Simulation summary

GGA-PBEsol predicts that ordered W0.6Mo0.4 [Fmmm, #69] (biaxially strained by +2% in the (001) plane) has a longest distance from W to its first shell of neighbours of 2.779 Å and a strain normal to the (001) plane of -1.689 %.

GGA-PBE predicts that TiW [Cmmm] has a longest distance from W to its first shell of neighbours of 2.773 Å.

GGA-PBEsol gives Ta2NbWAl12 [Pmmm] a longest distance from W to its first shell of neighbours of 2.845 Å.

GGA-PBE gives NbWO4 [Cmmm, #65] (at 4 gigapascals) a longest distance from W to its first shell of neighbours of 2.042 Å and a change in volume of -1.498 %.

GGA-PBE predicts that WGeSi [Cm, #8] (biaxially strained by +1% in the (001) plane) has a longest distance from W to its first shell of neighbours of 2.802 Å and a strain normal to the (001) plane of -0.408 %.

r²SCAN gives VW3 [Cmmm, #65] (biaxially strained by +1.6% in the (010) plane) a longest distance from W to its first shell of neighbours of 3.177 Å and a strain normal to the (010) plane of -1.516 %.

LDA gives HfWO5 [Pmn21, #31] a longest distance from W to its first shell of neighbours of 2.086 Å.

r2SCAN+D3(BJ) predicts that W3MoS2Te6 [Pm] (remark: doubtful: the result may have an error that comes from the set-up or the analysis) has a longest distance from W to its first shell of neighbours of 2.827 Å.

PBE+D3(BJ) gives TiWMo2Se6Te2 [Cm, #8] (biaxially strained by +0.5% in the (100) plane) a longest distance from W to its first shell of neighbours of 2.737 Å and a strain normal to the (100) plane of -0.231 %.

GGA-PBEsol predicts that NaLiW2O4 [C2/m, #12] (uniaxially strained by +3% along [010]) has a longest distance from W to its first shell of neighbours of 2.160 Å and a mean transverse strain of -0.697 %.

PBE+D3(BJ) gives ordered W0.75Mo0.25Se2 [Imm2, #44] a longest distance from W to its first shell of neighbours of 2.536 Å.

GGA-PBEsol predicts that WTiSi2 [Imm2, #44] (uniaxially strained by -0.5% along [001]) has a longest distance from W to its first shell of neighbours of 3.089 Å and a mean transverse strain of 0.122 %.

r²SCAN gives Nb2WVO8 [Cmm2, #35] (biaxially strained by -1.5% in the (001) plane) a longest distance from W to its first shell of neighbours of 2.080 Å and a strain normal to the (001) plane of 1.442 %.

GGA-PBE gives ordered W0.5Mo0.5O3 [Pmm2, #25] (biaxially strained by +2.4% in the (001) plane) a longest distance from W to its first shell of neighbours of 1.949 Å and a strain normal to the (001) plane of -2.130 %.

GGA-PBEsol predicts that WMo2N3 [C2/m, #12] (biaxially strained by +2% in the (001) plane) has a longest distance from W to its first shell of neighbours of 2.176 Å and a strain normal to the (001) plane of -1.171 %.

GGA-PBE gives TaW2MoP4 [Pmm2, #25] (uniaxially strained by +3% along [100]) a longest distance from W to its first shell of neighbours of 2.499 Å and a mean transverse strain of -0.734 %.

r²SCAN predicts that Ta2NbW2C5 [C2/m] (-1.5% uniaxial strain along [001]) has a longest distance from W to its first shell of neighbours of 2.321 Å and a mean transverse strain of 0.450 %.

rev-vdW-DF2 gives W3O5Se4 [Amm2] (at 1 GPa) a longest distance from W to its first shell of neighbours of 1.947 Å and a change in volume of -3.006 %.

r²SCAN predicts that WTi3Si4 [Pmm2, #25] (at 8 gigapascals) has a longest distance from W to its first shell of neighbours of 2.928 Å and a change in volume of -4.630 %.

rVV10 gives WMoS6 [Amm2] (+4.5% biaxial strain in the (001) plane) a longest distance from W to its first shell of neighbours of 2.468 Å and a strain normal to the (001) plane of -9.415 %.

GGA-PBE predicts that TaW3Si8 [C2/m, #12] (uniaxially strained by +3% along [100]) has a longest distance from W to its first shell of neighbours of 2.737 Å and a mean transverse strain of -0.511 %.

GGA-PBEsol gives VW [Cmmm, #65] (biaxially strained by +2% in the (001) plane) a longest distance from W to its first shell of neighbours of 2.738 Å and a strain normal to the (001) plane of -1.950 %.

PBE+D3(BJ) predicts that WMoSe2Te2 [Imm2] (+1% uniaxial strain along [001]) has a longest distance from W to its first shell of neighbours of 2.727 Å and a mean transverse strain of -0.171 %.

GGA-PBE predicts that ordered W0.5Mo0.5O2 [Cmmm, #65] has a longest distance from W to its first shell of neighbours of 2.040 Å.